Calculated properties

PBE0-D3(BJ) gives gaseous SeH(OiPr) a permanent dipole moment of 1.50 D, an orbital energy of the HOMO of -6.70 eV, a computed ε_LUMO − ε_HOMO of 5.65 eV, a ZPE of 277.7 kJ/mol, a S°_298 of 354 J/(mol K) and a harmonic vibrational frequency of the most intense IR band of 1144 1/cm.
r²SCAN+rVV10 predicts that Hf(NEt2)4 adsorbed on W(110), with half a layer of O in threefold hollows (2×1) (coverage 0.59 per nm², intact) (remark: not checked against measurements) has an adsorption energy, defined as E(adsorbate/surface) − E(surface) − E(free adsorbate) of -1.87 eV.